Simulation summary

N at the coherent twin boundary of a Σ3 (111)[1-10] symmetric tilt bicrystal of fcc Cu (interstitial, 3.01 solute atoms/nm²) was studied in LAK + Landauer transport (remark: the same calculation in r2SCAN missed its lab check on pure metals' clean boundaries; may not be converged), where its excess specific resistance relative to the clean boundary equals 0.518 fΩ m², its specific resistance equals 0.544 fΩ m², its mean reflection coefficient for electrons equals 37.7 % and its Landauer conductance divided by cross-sectional area equals 0.6940 ×10¹⁵ S/m².

Within LAK + Landauer transport, Al at the (10-11)[1-210] symmetric tilt grain boundary in hcp Ru (substituting for Ru, 1.52 solute atoms per nm²) (remark: the same calculation in r2SCAN missed its lab check on pure metals' clean boundaries; may not be converged) is found to have an excess specific resistance relative to the clean boundary of 0.183 fΩ m², a specific resistance of 0.471 fΩ m², a mean reflection coefficient for electrons of 43.4 % and a Landauer conductance divided by cross-sectional area of 0.9220 ×10¹⁵ S/m².

interstitial C at the Σ3 (112)[1-10] symmetric tilt grain boundary in CsCl-type NiAl (solute concentration per unit boundary area: 4.98 nm⁻²) was studied in LAK + Landauer transport (remark: the same calculation in r2SCAN missed its lab check on pure metals' clean boundaries), where its excess specific resistance relative to the clean boundary equals 0.5 fΩ m², its specific resistance equals 0.806 fΩ m², its mean reflection coefficient for electrons equals 45.7 % and its Landauer conductance divided by cross-sectional area equals 0.5674 ×10¹⁵ S/m².

Ta at the Σ3 (112) coherent twin (symmetric tilt about [1-10]) in bcc Mo (substitutional at Mo site, 8.22 solute atoms/nm²) was studied in r²SCAN + Landauer transport (remark: this method missed its lab check on pure metals' clean boundaries; the solute hardly binds there; the solute's site lies off the boundary plane; may not be converged), where its excess specific resistance relative to the clean boundary equals 0.243 fΩ m², its specific resistance equals 0.904 fΩ m², its mean reflection coefficient for electrons equals 52.0 % and its Landauer conductance divided by cross-sectional area equals 0.5750 ×10¹⁵ S/m².